Calculated properties

Al0.7Mg0.3O1.35 in contact with 4H-SiC by dielectric-dependent PBE0 (remark: a learned potential made the glass) => theoretical electronic band gap of the insulating layer 6.956 eV